formula  symmetry  system  theory  result  experiment
InSbSeTe₂  -  atomically thin sheet  DFT (LDA)  lowest q = 0 optical phonon frequency ν_opt (minus sign if imaginary) 29.98 cm^-1  -
InAl2N3  Immm  -  DFT (LDA)  lowest q = 0 optical phonon frequency ν_opt (minus sign if imaginary) 41.95 cm^-1  -
Mg2Zn2Se3Te  Cm  -  PET-MAD-S 1.6 (machine-learned potential)  lowest q = 0 optical phonon frequency ν_opt (minus sign if imaginary) 48.62 cm^-1  -
Ge₅C₇  P3m1  -  GFN1-xTB (tight binding)  lowest q = 0 optical phonon frequency ν_opt (minus sign if imaginary) 41.95 cm^-1  -
ZnMg₂O₃  I4/mmm  -0.8% [100] uniaxial strain  DFT (LDA)  lowest q = 0 optical phonon frequency ν_opt (minus sign if imaginary) 169.0 cm^-1  -
ThSb₂  P4/nmm  -  DFT-PBEsol  lowest q = 0 optical phonon frequency ν_opt (minus sign if imaginary) 48.13 cm^-1  -
L10 GaTi  P4/mmm  ε_biax = -2.4% in the (001) plane  DFT-r2SCAN  lowest q = 0 optical phonon frequency ν_opt (minus sign if imaginary) 207.6 cm^-1  -
AlF3  Pm-3m  +1.5% biaxial strain in the (111) plane  DFT-PBEsol  lowest q = 0 optical phonon frequency ν_opt (minus sign if imaginary) 208.7 cm^-1; mean clamped-ion dielectric constant 1.915; long-wavelength index of refraction (isotropic average) 1.384; refractive index difference n_e − n_o -0.006  unstrained AlF3 (R-3c): refractive index = 1.38 (average index)